DFT results

Compound; Symmetry; Theory; PBE magnetic anisotropy constant K [MJ/m³]; GGA-PBE anisotropy energy E_MAE per magnetic atom [meV]; GGA-PBE orbital moment μ_L of the atom with the largest local moment [Bohr magnetons]
RbFe2F7; P-62m; PBE with spin-orbit coupling in second variation; 0.34; 0.481; 0.029
Ni7Pd; #123; PBE with spin-orbit coupling in second variation; -0.05; -0.004; 0.050
Li2TcI6; #12; PBE with spin-orbit coupling in second variation; 0.79; 1.459; 0.106
Co6Rh; #148; PBE with spin-orbit coupling in second variation; 0.05; 0.003; 0.080